compound, space group, case, theory, remark, ¹³C Fermi contact term a [MHz], anisotropic ¹³C HFC A_aniso (A∥ = A_iso + 2A_aniso) [MHz], spin-up minus spin-down electron count in the atom's Voronoi cell [electrons]
3C-carborundum, F4̄3m, "Si self-interstitial, 3C polytype, charge +3, spin 1/2, about C3v symmetry, nucleus: C with 4 Si at 1.87 to 1.89 Å, 6.45 Å from the atom with the most spin, mean of 6 alike", PBEsol on HSE06 geometries, the cell is far too small for this state, 16.6, -0.01, 0.003